Computed values

| Formula | Space group | Case | Functional | Remark | Result |
|---|---|---|---|---|---|
| the gas-phase dissociative ionization e⁻ + CH2FCN → CH2F + CN⁺ + 2 e⁻ | - | parent molecule: fluoroacetonitrile | r²SCAN-D4//ωB97X-D3(BJ) | - | 0 K thermochemical threshold energy 18.67 eV |
| a-Ta2O5 with an OH site density of 4.7 sites/nm² | - | HfCl4 adsorbed on a full inhibitor layer of butanethiol (bound by BuSH + OH* → C4H9S* + H2O; 3.1 per nm²), less one molecule per cell,, 1.27 nm² cell | transition-state theory on HSE06-D3(BJ)//r²SCAN+rVV10 | not checked against measurements; one patch of a glass that a learned potential made; the slab has a lower form; with estimated vibrations | Arrhenius activation energy for molecular desorption (250 °C) 2.04 eV; common logarithm of k_des in s⁻¹ for the molecularly adsorbed species leaving intact at 150 °C -7.0; common logarithm of k_des in s⁻¹ for the molecularly adsorbed species leaving intact at 250 °C -2.3; common logarithm of k_des in s⁻¹ for the molecularly adsorbed species leaving intact at 350 °C 0.8 |
| hydrogenated silicon nitride glass (SiN:H, H atomic fraction 20%) represented by Si44N62H26 | - | reaction Si-H + NH3 → Si-NH2 + H2 of one molecule with one Si-H bond, at one 1.48 Å bond picked for a low transition state, with the attacked Si bonded to H at 1.48, N at 1.78, N at 1.81 and N at 1.82 Å, and the leaving H to 1 Si, at the transition state | r²SCAN+rVV10 | the glass is a bond-switching model | partial charge of the attacked silicon from Bader analysis 3.02 e; net Bader charge on the departing H -0.60 e; QTAIM charge of the molecule's N atom -1.48 e; q_Bader(transferred H) 0.50 e |
| gaseous Mo(NtBu)H⁻ | - | triplet, anion of: (tert-butylimido)hydridomolybdenum | ωB97M-V//ωB97X-D3(BJ) | the singlet is spin-contaminated, so the true gap is probably about twice this; a ground state's spin is unsure | E(singlet) − E(triplet) 0.41 eV |
| disordered RuO2 adlayer on Ru(0001) with surface OH coverage of 3.8 per nm² (model of native RuOx on Ru) | - | reaction O-H* + Ru(tmm)(CO)3 → O-Ru(CO)3(tmm·H)* (Ru(tmm)(CO)3 = tricarbonyl(trimethylenemethane)ruthenium) at a full inhibitor layer of butanethiol (bound by BuSH + OH* → C4H9S* + H2O; 3.8 per nm²), less one molecule per cell,, 1.57 nm² cell | r²SCAN+rVV10 | not checked against measurements; a higher saddle may lie on the way; an unconfirmed saddle; one patch of a glass that a learned potential made; the reference layer relaxed to a lower form | activation energy from the adsorbed state 1.82 eV |
| free-standing (100) slab of monoclinic (P21/c) ZrO2 with 6 cation layers | - | with 1 H2O taken up on each face per 28 Å² cell | r²SCAN+rVV10 | not checked against measurements | longitudinal surface stress along the 5.23 Å edge of the surface cell (negative if compressive) 1.01 N/m; surface stress perpendicular to the 5.23 Å cell edge (tensile positive) -0.07 N/m; absolute shear surface stress along the 5.23 Å lattice vector 0.01 N/m |
| reaction Mo(NH2)Cp2* → MoCp2* + NH2* on Mo/N-terminated β-Mo2N(001) | - | - | harmonic transition-state theory on optB88-vdW//rev-vdW-DF2 | the same calculation in rev-vdW-DF2 missed its lab check on barriers | base-10 logarithm of the forward reaction rate constant in s⁻¹ at 200 °C 8.4; base-10 logarithm of the forward reaction rate constant in s⁻¹ at 300 °C 9.2; base-10 logarithm of the forward reaction rate constant in s⁻¹ at 400 °C 9.8; log10 of the backward rate constant in site⁻¹ s⁻¹ at 300 °C and unit coverages 6.7 |
| (CH3)_N in free-standing monolayer h-BN | - | - | r²SCAN+rVV10 | the same atoms are lower as another defect; such values missed their lab check | transition level (2+/0) above Ev -1.30 eV; vacuum-referenced (+2/0) charge transition level -7.34 eV; transition level (0/2−) above Ev 5.31 eV; vacuum-referenced (0/-2) charge transition level -0.73 eV |
| freestanding corundum-type Al2O3 (α phase, R-3c) nanosheet with (10-10) faces and a thickness of 12 cation layers | - | indexed on a 4.8 × 4.8 × 13.0 Å cell, with 3 NH3 taken up on each face per 62 Å² cell | r²SCAN+rVV10 | not checked against measurements | mean bond distance from surface NH2 to its 2 neighbouring cations 1.98 angstrom; mean Bader charge qB of surface NH2 species shared by 2 metal centres -0.80 e; average bond length d_avg between surface NH3 and its 1 coordinating cation 2.03 angstrom; avg. NH3 Bader charge (at the surface, bound to 1 cation) 0.00 e; average bond length d_avg of surface O coordinated to 2 metal atoms 1.76 angstrom; mean net Bader charge of surface O coordinated to 2 metal atoms -1.65 e |
| SiGe (F-43m) with Ga on 3.12% of the Si sites (7.3×10²⁰ cm⁻³) | - | ordered alloy, periodic array of neutral dopants, at the undoped r2SCAN lattice, no spin-orbit coupling | HSE06 on r²SCAN geometries | this method missed its lab check | m*h,opt 0.320 m0; ωp (unscreened) 1.78 eV |
| SiH(OH)(CH3)(SiH3) + H2O2 reaction yielding Si(OH)2(CH3)(SiH3) + H2O in water | - | undissociated molecules at 1 mol/L in pure water, no explicit solvent | LC-ωPBE-D3(BJ)/SMD//B3LYP-D4 | checked against only a few measurements | reaction free energy at 25 °C -441.8 kJ mol⁻¹ |
| gaseous ZnCl(hmds)⁺ | - | doublet, cation of: (bis(trimethylsilyl)amido)chlorozinc | ωB97X-D3(BJ) | - | distance between Zn and Cl 2.059 angstrom; distance between Zn and N 1.886 angstrom; ∠Cl–Zn–N 180 deg |
| wurtzite GaN | P63mc | vacancy of N, net spin 1 μB at charge +2 and 0 μB at charge +1 | HSE06 hybrid DFT | one charge is never the lowest (negative U); from an extrapolated curve; such barriers missed their lab check, and real ones can be far lower | classical activation energy for electron capture at charge +2, from the CC diagram 1.00 eV |
| Au on Ag(111) in pseudomorphic registry | - | - | RPBE | the same calculation in r2SCAN+rVV10 missed its lab check on wetting | layer 1 addition energy per atom, relative to the equilibrium bulk metal (negative: wets) -0.13 eV; energy cost per atom of growing monolayer 2 from strain-free bulk metal 0.04 eV; energy cost per atom of growing monolayer 3 from strain-free bulk metal 0.04 eV; difference in surface energy between the 1 ML-covered and clean substrate, film atoms referenced to the bulk metal -0.28 J m-2; monolayer binding energy per adatom, relative to atoms in vacuum, for the first ML (> 0 if bound) 2.59 eV; E_buried − E_overlayer per film atom, for the first monolayer under the top substrate layer 0.05 eV |
| a-SiO2 with an OH site density of 4.1 sites/nm² | - | tricarbonyl(trimethylenemethane)ruthenium adsorbed on a full inhibitor layer of trimethoxy(phenyl)silane (bound by SiPh(OMe)3 + H* → SiC8H11O2* + CH4O; 2.1 per nm²), 1.45 nm² cell | r²SCAN+rVV10 | not checked against measurements; one patch of a glass that a learned potential made; the slab has a lower form | molecular ΔE_ads (negative for binding) -0.68 eV |
| thermal ALD of RuAl on Al-terminated RuAl(100) from Ru(acac)3, then Al(N(CH3)2)3, then H2 | - | doses: 10 Pa for 2 s then 100 Pa for 10 s then 100 Pa for 10 s, with 5 s purges, acac: acetylacetonate | a mean-field microkinetic model on r²SCAN+rVV10//rev-vdW-DF2 (worse than guessing on published processes) | this model missed its lab check; the model has no sink for the precursor's carbon, so any that stays limits growth; saturation is unsure, as dense layers rebuild the surface; growth, off the film's composition, with solid C favoured; the co-reactant alone keeps depositing its own metal | net Al deposition per ALD cycle at 400 °C 17 atoms/nm²; net Ru deposition per ALD cycle at 400 °C 4.5 atoms/nm² |